Computed values

We ran r²SCAN+DMFT at 600 K on CoCaO₃ (Cmcm, #63) (double counting: following, kelvin: 600) and found that its magnetic ions' share of the states at the poorer edge of the gap by DMFT, taken as 0 if there is no gap or a wide band sets it is 0.00 %.
When tau1-Al₃Fe₃Si₂ (double counting: fixed, kelvin: 600) is calculated with r²SCAN+DMFT at 600 K with a fixed double counting, the magnetic ions' share of the states at the poorer edge of the gap by DMFT, taken as 0 if there is no gap or a wide band sets it is 0.00 %.